First-principles data

crystal	case	functional	remark	height h above the top non-H atom of the adsorbate-free slab [Å]
Ir(111), with a quarter layer of O in fcc hollows (2×2)	Cl atom (bonded to Nb; Cl-Nb 2.34 Å) of intact adsorbed NbCl5, coverage 0.98 per nm²	r2SCAN+rVV10	partly dissociated, with a bond stretched by over 18%; at best metastable, as a reacted form is lower; a bond of the surface opens	3.9
clean m-HfO2(-111)	Cl atom (in Cl5W; bonded to W; Cl-W 2.34 Å) of reacted WCl6 (split into Cl5W (on Hf and O) and Cl (on Hf)), coverage 0.76 per nm²	r2SCAN+rVV10	other products may be lower	4.2